| Formula | Symmetry | Method | Result |
|---|---|---|---|
| BiNaK₂F₆ | P2₁/c | r²SCAN | distance between the nearest bismuth and fluorine atoms 2.26 Å; distance between the nearest sodium and fluorine atoms 2.29 Å; distance between the nearest potassium and fluorine atoms 2.65 Å |
| Bi₂MnEu | I4/mmm | r2SCAN+rVV10 | formation enthalpy -0.59 eV atom⁻¹ |
| Mg2Ni3Rh | R-3m | r²SCAN | nickel site moment 0.13 μB; rhodium site moment 0.05 μB |
| Sc₈C₃NS₄ | R3̄m | r²SCAN | distance between the nearest scandium and carbon atoms 2.32 Å; distance between the nearest scandium and nitrogen atoms 2.33 Å; distance between the nearest scandium and sulfur atoms 2.61 Å |
| AuPd₃Zr₈ | P4/mmm | r²SCAN | ε_2 at 3 eV excluding the intraband (Drude) term 13; ε_2 at 5 eV excluding the intraband (Drude) term 9.8 |
| Zn₂IrNi₉ | P4/mmm | r²SCAN | abs. cross section per particle volume (small sphere in water, 400–700 nm) 14 μm²/μm³; abs. cross section per particle volume (small sphere in water, 700–1350 nm) 3.0 μm²/μm³ |
| CaGeAs | P4/nmm | r²SCAN | density of states at the Fermi energy 0.26 per eV per atom |
| Y3PdSi2 | Pnma | r²SCAN | n(Y 4d) per atom summed over filled states 2.0; normalized first moment of the occupied Y 4d projected density of states about E_F -2.16 eV; n(Pd 4d) per atom summed over filled states 9.2; normalized first moment of the occupied Pd 4d projected density of states about E_F -3.95 eV; n(Si 3p) per atom summed over filled states 3.3; normalized first moment of the occupied Si 3p projected density of states about E_F -2.22 eV |